Q: What does PBEsol on HSE06 geometries give for a defect pair of the O vacancy and a Ga dopant on a Hf site in ordered Hf0.5Zr0.5O2 [No. 7] (polar orthorhombic phase, Hf and Zr in alternate (001) planes, charge 0, spin 1/2, on the O site with 2 Hf and 1 Zr at a mean 2.11 Å, about C1 symmetry, nucleus: O with 1 Hf at 2.03 Å and 2 Zr at 2.04 to 2.13 Å, 2.75 Å from the atom with the most spin) (remark: this charge is never the stable one)?
A: The isotropic ¹⁷O hyperfine coupling a is -20.0 MHz, the axial ¹⁷O hyperfine coupling b (A∥ = a + 2b) is -3.17 MHz, the quadrupole coupling eQVzz/h of ¹⁷O is -1.13 MHz and the net spin on the atom (in its Voronoi cell) is 0.041 electrons.